Simulation summary

Task: estimate the DFT-PBE result for AlB2-type magnesium diboride [P6/mmm].
Answer: electronic density of states near the Fermi level (within about 0.4 eV) 0.223 states/eV per atom

Task: estimate the DFT-PBEsol result for TiAl3O6 [R3] (remark: doubtful).
Answer: electronic density of states near the Fermi level (within about 0.4 eV) 0.337 states/eV per atom and spin polarisation of the electronic states near the Fermi level 97.61 %

Task: estimate the DFT-PBE result for Nb substituting for Mo (Nb_Mo) (next to 8 Al and 4 Mo) in Mo3Al5 [Pmmm] (Nb doping level: 8.33%).
Answer: electronic density of states near the Fermi level (within about 0.4 eV) 0.616 states/eV per atom

Task: estimate the DFT-PBE result for Sn substituting for Si (Sn_Si) in MnP-type nickel monosilicide (site fraction 1/16).
Answer: electronic density of states near the Fermi level (within about 0.4 eV) 0.298 states/eV per atom

Q: What does DFT-r2SCAN give for Co substituting for Pt (Co_Pt) (next to 2 Ge, 2 Ni, 2 Pt and 4 Si) in PtNiGeSi [Pm] (site fraction 1/8)?
A: The electronic density of states near the Fermi level (within about 0.4 eV) is 0.316 states/eV per atom.

Q: What does PBE+D3 give for a neutral Au antisite on the Cl site (Au_Cl) in LiAuAsCl [Pmmn] (32 atoms/cell)?
A: The electronic density of states near the Fermi level (within about 0.4 eV) is 0.232 states/eV per atom.

Q: What does DFT-r2SCAN give for Pb substituting for Zr in HfZrCN [R3m] (6.25% Pb)?
A: The electronic density of states near the Fermi level (within about 0.4 eV) is 0.170 states/eV per atom.

Q: What does PW91 give for TaRuN [P4/nmm]?
A: The electronic density of states near the Fermi level (within about 0.4 eV) is 0.687 states/eV per atom.